Calculated properties

According to r²SCAN+rVV10, C7H7ClO4 (P-1) has an elastic constant (C24) of 0.8 GPa, an elastic constant (C25) of 1.9 GPa, an elastic constant (C26) of 7.1 GPa, an elastic constant (C34) of 0.4 GPa, an elastic constant (C35) of 7.0 GPa and an elastic constant (C36) of 3.2 GPa. According to r²SCAN, La4Pd12Al (Im-3m, no. 229) has a mean Bader charge (La) of 1.55 e, a mean Bader charge (Pd) of -0.66 e and a mean Bader charge (Al) of 1.74 e. According to r²SCAN, NaCu2(SO4)2(OH)·H2O (Cm) has a hole mass (along b) of 5.9 m_e and a hole mass (at 6° from a) of 7.8 m_e. According to HSE06, Ba2AuSb2 (C2/m, no. 12) has a theoretical band gap of 0.00 eV. According to HSE06, Cs2LiNiI6 (P-3m1, no. 164) has a theoretical band gap of 0.00 eV. At the r²SCAN level, Ru5GaAl6 (Immm) shows an interband ε2 (3 eV) of 11 and an interband ε2 (5 eV) of 7.6. At the r²SCAN+rVV10 level, C8H7IO3 (P-1, no. 2) shows a mean Bader charge (C) of 0.23 e, a mean Bader charge (H) of 0.24 e, a mean Bader charge (O) of -1.22 e and a mean Bader charge (I) of 0.10 e. According to r²SCAN+rVV10, CH3I (Pnma, no. 62) has a formation energy of -0.11 eV/atom.